crystal & space group & system & experiment & theory & result \\
\hline
LaAl4Si3 & R-3, #148 & - & - & r²SCAN & ρ_calc 3.27 g/cm^3; decomposition energy (negative if stable) 108 meV atom⁻¹; E_coh per atom 4.22 eV per atom; density of states at the Fermi level 0.35 per eV per atom \\
LiCa12Ni5Al2O24 & R32, #155 & - & - & r²SCAN & ρ_calc 4.10 g/cm^3; decomposition energy (negative if stable) 42 meV atom⁻¹; E_coh per atom 5.37 eV per atom; density of states at the Fermi level 0.20 per eV per atom \\
Na3CaW4N8 & R3m & - & - & r²SCAN & ρ_calc 8.89 g/cm^3; decomposition energy (negative if stable) 38 meV atom⁻¹; density of states at the Fermi level 0.35 per eV per atom \\
Bi2SiS5 & I4/mmm, #139 & - & - & r2SCAN+rVV10 & ρ_calc 5.16 g/cm^3; decomposition energy (negative if stable) 277 meV atom⁻¹; E_coh per atom 3.45 eV per atom; density of states at the Fermi level 0.29 per eV per atom \\
Y12Fe5Pb & Immm, #71 & - & - & r²SCAN & ρ_calc 5.55 g/cm^3; decomposition energy (negative if stable) 77 meV atom⁻¹; E_coh per atom 4.25 eV per atom; density of states at the Fermi level 0.66 per eV per atom \\
MnCrTe2 & P2/c & - & - & r2SCAN+rVV10 & ρ_calc 6.30 g/cm^3; E_coh per atom 3.47 eV per atom; density of states at the Fermi level 0.176 per eV per atom \\
InTi4N5 & P2/m, #10 & - & - & r²SCAN & ρ_calc 5.30 g/cm^3; decomposition energy (negative if stable) 73 meV atom⁻¹; E_coh per atom 6.04 eV per atom; density of states at the Fermi level 0.24 per eV per atom \\
Ag2IrGa & P2/m, #10 & no spin & - & r²SCAN & ρ_calc 12.76 g/cm^3; E_coh per atom 4.08 eV per atom; density of states at the Fermi level 0.238 per eV per atom \\
Sr2Co2ScN3 & Cmc21 & - & - & r²SCAN & ρ_calc 4.74 g/cm^3; decomposition energy (negative if stable) 115 meV atom⁻¹; E_coh per atom 4.81 eV per atom \\
NbSn2 & C2/m, #12 & no spin & NbSn2 (Fddd): density 8.08 g/cm³ & r²SCAN & ρ_calc 8.03 g/cm^3; E_coh per atom 4.38 eV per atom; density of states at the Fermi level 0.531 per eV per atom \\
MgGeO3 & R-3c, #167 & - & MgGeO3 (ilmenite, R-3): density 4.97 g/cm³ & r²SCAN & ρ_calc 4.42 g/cm^3; decomposition energy (negative if stable) 211 meV atom⁻¹; E_coh per atom 4.96 eV per atom \\
La2Cr2B3 & P6/mmm, #191 & - & - & r²SCAN & ρ_calc 5.81 g/cm^3; E_coh per atom 4.97 eV per atom; density of states at the Fermi level 0.411 per eV per atom \\
ScWGe2 & P21/m, #11 & - & - & r²SCAN & ρ_calc 9.20 g/cm^3; decomposition energy (negative if stable) 267 meV atom⁻¹; E_coh per atom 5.12 eV per atom; density of states at the Fermi level 0.35 per eV per atom \\
SrCaSc2O5 & P21/m, #11 & no spin & - & r²SCAN & ρ_calc 4.22 g/cm^3; E_coh per atom 6.41 eV per atom \\
GaSn2Sb & P3m1, #156 & - & - & r2SCAN+rVV10 & ρ_calc 5.61 g/cm^3; decomposition energy (negative if stable) 60 meV atom⁻¹; E_coh per atom 3.23 eV per atom; density of states at the Fermi level 0.03 per eV per atom \\
TiRu2O7 & Pnna, #52 & - & - & r2SCAN+rVV10 & ρ_calc 5.74 g/cm^3; decomposition energy (negative if stable) 32 meV atom⁻¹; E_coh per atom 5.56 eV per atom \\
CaSc2Ni & Cmcm, #63 & - & - & r²SCAN & ρ_calc 3.30 g/cm^3; decomposition energy (negative if stable) 160 meV atom⁻¹; E_coh per atom 3.79 eV per atom; density of states at the Fermi level 0.81 per eV per atom \\
SrCaScO3Cl & P4/nmm, #129 & - & - & r2SCAN+rVV10 & ρ_calc 3.79 g/cm^3; E_coh per atom 5.96 eV per atom \\
chalcopyrite AgInS2 & I-42d, #122 & - & density 5 g/cm³ (chalcopyrite, low-temperature form) & r²SCAN & ρ_calc 4.83 g/cm^3; decomposition energy (negative if stable) -32 meV atom⁻¹ \\
RuB & P-6m2, #187 & - & - & r²SCAN & ρ_calc 9.24 g/cm^3; decomposition energy (negative if stable) -58 meV atom⁻¹; E_coh per atom 6.60 eV per atom; density of states at the Fermi level 0.25 per eV per atom \\
Tl8BaSnTe6 & I4/m, #87 & - & - & r2SCAN+rVV10 & ρ_calc 8.23 g/cm^3; decomposition energy (negative if stable) 2 meV atom⁻¹; E_coh per atom 3.03 eV per atom \\
ScW & Cmmm, #65 & - & - & r²SCAN & ρ_calc 10.45 g/cm^3; decomposition energy (negative if stable) 349 meV atom⁻¹; E_coh per atom 5.65 eV per atom; density of states at the Fermi level 1.18 per eV per atom \\
NaCoTaO4 & Pc, #7 & - & - & r2SCAN+U & ρ_calc 6.52 g/cm^3 \\
Ir2SiO6 & Pnma & no spin & - & r²SCAN & ρ_calc 9.80 g/cm^3; E_coh per atom 5.40 eV per atom; density of states at the Fermi level 0.051 per eV per atom \\
Bi2Sb & C2/m, #12 & - & Bi2Sb (R-3m): density 8.886 g/cm³ (287.15 K, specific gravity of Bi-Sb alloy) & r2SCAN+rVV10 & ρ_calc 8.79 g/cm^3; E_coh per atom 2.63 eV per atom; density of states at the Fermi level 0.051 per eV per atom \\
wadeite-type K2TiSi3O9 & - & - & - & r²SCAN & ρ_calc 2.98 g/cm^3; decomposition energy (negative if stable) -19 meV atom⁻¹; E_coh per atom 6.01 eV per atom \\
SnIrO4 & Pmmm, #47 & - & - & r2SCAN+rVV10 & ρ_calc 9.22 g/cm^3; E_coh per atom 5.18 eV per atom; density of states at the Fermi level 0.251 per eV per atom \\
Li3SrCuS3 & R3m & - & - & r²SCAN & ρ_calc 3.13 g/cm^3; decomposition energy (negative if stable) 19 meV atom⁻¹; E_coh per atom 3.90 eV per atom \\
PdZrO3 & P21, #4 & - & - & r²SCAN & ρ_calc 6.82 g/cm^3; decomposition energy (negative if stable) 78 meV atom⁻¹; E_coh per atom 6.06 eV per atom \\
BaFe2S4 & Fddd, #70 & - & - & r²SCAN & ρ_calc 3.59 g/cm^3; decomposition energy (negative if stable) 6 meV atom⁻¹; E_coh per atom 4.48 eV per atom \\
Ge2TaSe4 & P-6m2, #187 & - & - & r2SCAN+rVV10 & ρ_calc 6.24 g/cm^3; decomposition energy (negative if stable) 60 meV atom⁻¹; E_coh per atom 4.38 eV per atom; density of states at the Fermi level 0.22 per eV per atom \\
InMo3F12 & P21/c, #14 & - & - & r²SCAN & ρ_calc 4.58 g/cm^3; decomposition energy (negative if stable) 1 meV atom⁻¹; E_coh per atom 4.49 eV per atom \\